## Si(001)-(2×1), bare except at the reaction site, reaction C(CH3)3* → H* + CH2C(CH3)2(g) (β-hydride elimination; the group's β H atom goes to a surface Si atom that is two bonds from its site) at the two atoms of one dimer (Si-C(CH3)3 and Si-H), 2.36 nm² slab cell
r2SCAN+rVV10 results
remark: a state with two lone dangling bonds may have a lower, spin-polarized form
zero-point correction to the reaction energy (to the separated products): -0.10 eV